Within r2SCAN, RbZn4As2P (space group P4/mmm) is found to have a √⟨u²⟩ per Cartesian component for Rb at 0 K of 0.056 Å, a √⟨u²⟩ per Cartesian component for Zn at 0 K of 0.052 Å, a √⟨u²⟩ per Cartesian component for As at 0 K of 0.045 Å and a √⟨u²⟩ per Cartesian component for P at 0 K of 0.058 Å.